DFT results

HfO2 (Pca21), interstitial Fe, in the lowest form on its migration path
functional: PBEsol
remark: the supercell may bias an open shell's anisotropy; not checked against measurements
minimum principal component of the elastic dipole tensor for q = 0 (positive = expansive): 11.5 eV
intermediate principal elastic dipole component, charge 0 (sign convention: positive = expansive): 12.1 eV
largest principal value of the elastic dipole tensor in charge state 0 (positive for lattice expansion): 15.5 eV

4H-SiC (P63mc), As on Si's site next to a vacancy of Si, in the lowest form on its migration path
functional: HSE06
remark: a rival form or path lies close; the supercell may bias an open shell's anisotropy; not checked against measurements
min eig(Pij), elastic dipole tensor, q = -2, EF − E_VBM = 0 (positive for expansion): 3.1 eV
intermediate principal value of the elastic dipole tensor (positive = expansive) for charge state -2, Fermi level at the VBM: 7.4 eV
P1 in the -2 charge state for EF = Ev (elastic dipole principal values ordered P1 ≥ P2 ≥ P3, positive for dilatation of the crystal): 14.5 eV

wurtzite gallium mononitride, As_{N} center, ground-state structure at each charge state q
functional: DD-r2SCAN
remark: not checked against measurements
minimum principal component of the elastic dipole tensor for q = 0 (positive = expansive): 21.8 eV
intermediate principal elastic dipole component, charge 0 (sign convention: positive = expansive): 21.8 eV
largest principal value of the elastic dipole tensor in charge state 0 (positive for lattice expansion): 22.9 eV

corundum (aluminum(III) oxide), C_{Al} center, ground-state structure at each charge state q
functional: HSE06
remark: not checked against measurements
min eig(Pij), elastic dipole tensor, q = +1, EF − E_VBM = 0 (positive for expansion): -2.9 eV
intermediate principal value of the elastic dipole tensor (positive = expansive) for charge state +1, Fermi level at the VBM: -2.9 eV
P1 in the +1 charge state for EF = Ev (elastic dipole principal values ordered P1 ≥ P2 ≥ P3, positive for dilatation of the crystal): 15.6 eV

beta-gallium sesquioxide (C2/m), C_{O}–Li_{i} center, ground-state structure at each charge state q
functional: r²SCAN
remark: not checked against measurements
min eig(Pij), elastic dipole tensor, q = +1, EF − E_VBM = 0 (positive for expansion): -2.9 eV
intermediate principal value of the elastic dipole tensor (positive = expansive) for charge state +1, Fermi level at the VBM: 14.4 eV
P1 in the +1 charge state for EF = Ev (elastic dipole principal values ordered P1 ≥ P2 ≥ P3, positive for dilatation of the crystal): 20.0 eV

diamond cubic Si (Fd-3m), B on Si's site next to interstitial F, in its lowest form at each charge
functional: DD-r2SCAN
minimum principal component of the elastic dipole tensor for q = 0 (positive = expansive): -7.8 eV
intermediate principal elastic dipole component, charge 0 (sign convention: positive = expansive): -7.2 eV
largest principal value of the elastic dipole tensor in charge state 0 (positive for lattice expansion): 5.7 eV

zinc-blende Si0.5Ge0.5 (F-43m), Cu_{Si} center, ordered alloy, lowest-energy configuration for each charge state
functional: HSE06
remark: not checked against measurements
min eig(Pij), elastic dipole tensor, q = -2, EF − E_VBM = 0 (positive for expansion): -4.3 eV
intermediate principal value of the elastic dipole tensor (positive = expansive) for charge state -2, Fermi level at the VBM: 2.0 eV
P1 in the -2 charge state for EF = Ev (elastic dipole principal values ordered P1 ≥ P2 ≥ P3, positive for dilatation of the crystal): 2.0 eV

InGaZnO4 (P2/m), N on O's site next to N on O's site, with its cations ordered, in its lowest form at each charge
functional: DD-r2SCAN
remark: the supercell may bias an open shell's anisotropy; not checked against measurements
min eig(Pij), elastic dipole tensor, q = -1, EF − E_VBM = 0 (positive for expansion): 3.2 eV
intermediate principal value of the elastic dipole tensor (positive = expansive) for charge state -1, Fermi level at the VBM: 4.6 eV
P1 in the -1 charge state for EF = Ev (elastic dipole principal values ordered P1 ≥ P2 ≥ P3, positive for dilatation of the crystal): 6.5 eV